DFT results

## Bi₂SrBaLi₂(11-20) surface in P-3m1, 7.4 Å thick layer
HSE06 hybrid DFT results
computed electronic band gap: 0.9 eV

## Ga₄ZnMnO₈ in F-43m
HSE06 hybrid DFT results
computed electronic band gap: 2.9 eV

## Mn₅HfO₆ in P-6
DFT (PBEsol) results
remark: not the ground state
computed electronic band gap: 0.0 eV

## VB₃(11-20) surface in R-3m, 7.3 Å thick layer
HSE06 hybrid DFT results
computed electronic band gap: 0.0 eV